First-principles data

When dicobalt hexacarbonyl tert-butylacetylene adsorbed on bare Ir(111) (molecular adsorption, coverage 0.63 nm⁻²) is calculated with r2SCAN+rVV10 (remark: at best metastable, as a reacted form is lower in r2SCAN+rVV10), the shortest bond length between an C atom of the adsorbate and an Ir atom of the surface is 2.04 Å, the largest change in Co-C bond length on adsorption is 0.192 Å, the largest change in C-H bond length on adsorption is 0.149 Å and the largest C-C bond length change upon adsorption is 0.030 Å.